cubic LiPtBe₄ (space group F4̄3m) | r2SCAN | average Bader volume of Li 2.8 Å³ | average Bader volume of Pt 30.7 Å³ | average Bader volume of Be 2.6 Å³
monoclinic Y₆SnSb₂Te₃ (space group C2/m) | r²SCAN+rVV10 | ε1 at 633 nm 7.3 | imaginary permittivity ε″ at 633 nm 8.4
tetragonal La₅ScMg₄ (space group P4/mmm) | r2SCAN | elastic shear modulus 19.5 GPa | modulus of elasticity 49.1 GPa | transverse contraction ratio 0.26 | mass density 4.40 g/cc | bulk modulus (K) 34.4 GPa | Ranganathan–Ostoja-Starzewski anisotropy index 3.2
triclinic C₁₂H₄F₄I₂N₂ (space group P1̄) | r²SCAN+rVV10 | C 2p PDOS per atom integrated over occupied states 2.5 | VBM-referenced center of mass of the occupied C 2p partial DOS -5.45 eV | H 1s PDOS per atom integrated over occupied states 0.7 | VBM-referenced center of mass of the occupied H 1s partial DOS -6.35 eV | N 2p PDOS per atom integrated over occupied states 3.5 | VBM-referenced center of mass of the occupied N 2p partial DOS -3.92 eV
cubic Pd₃Zn (space group Pm3̄m) | r2SCAN | first-neighbor distance r(Pd–Pd) 2.74 Å | NN Pd–Zn separation 2.74 Å
C19H16N2O4 (space group P1) | HSE06 | computed energy gap 2.72 eV
orthorhombic In₂Ga₆Al (space group Cmmm) | r2SCAN | interband part of Im ε(ω) at a photon energy of 0.5 eV 150 | interband part of Im ε(ω) at a photon energy of 0.75 eV 100 | interband part of Im ε(ω) at a photon energy of 1 eV 87 | interband part of Im ε(ω) at a photon energy of 1.25 eV 76 | interband part of Im ε(ω) at a photon energy of 1.5 eV 56 | interband part of Im ε(ω) at a photon energy of 2 eV 28
triclinic Ti₂V₂O₇ (space group P1) | r²SCAN+U | magnetic moment 0.36 μB/atom
orthorhombic NiAl₂S₄ (space group Imma) | r2SCAN | bulk modulus K 92 GPa
orthorhombic Mn₂RhPd (space group Cmmm) | r2SCAN | intraband plasma frequency 4.43 eV | rms electron group velocity at EF 4.30 ×10⁵ m/s | interconnect figure of merit ρλ 11.4 ×10⁻¹⁶ Ω m² | plasma frequency along the direction where it is lowest 4.05 eV | max. plasma freq. 4.82 eV | resistivity × MFP along the best axis 9.76 ×10⁻¹⁶ Ω m²
PmMnOSe2 (space group P4/nmm) | r2SCAN | ΔHf -2.00 eV per atom
monoclinic Pd(SO₄)₂·2H₂O (space group P2₁/c) | r²SCAN+rVV10 | ΔHf -1.12 eV per atom
orthorhombic Ba₂GaSbS₅ (space group Cmc2₁) | r²SCAN+rVV10 | average Bader volume of Ba 25.6 Å³ | average Bader volume of Ga 12.9 Å³ | average Bader volume of Sb 21.1 Å³ | average Bader volume of S 29.8 Å³
tetragonal LaIrCuGe₂ (space group I4̄m2) | r2SCAN | ħω_p (intraband, unscreened) 4.28 eV | lowest of the three principal unscreened plasma energies 3.65 eV | lowest plasmon excitation energy 14.49 eV | solar absorptance αs (opaque) 46 % | luminous transmittance of a 10 nm thick film 35 % | hyperbolic bandwidth 0.00 eV
monoclinic Tl₃CePu₂S₆ (space group C2/m) | r²SCAN+rVV10 | electron effective mass along b 4.1 mₑ | electron m* at 2° relative to the a axis 5.1 mₑ | electron mass 2° off the ab-plane normal 23 mₑ
monoclinic YCoW₂O₈ (space group P2) | r²SCAN+U | CBM effective mass 7.10 mₑ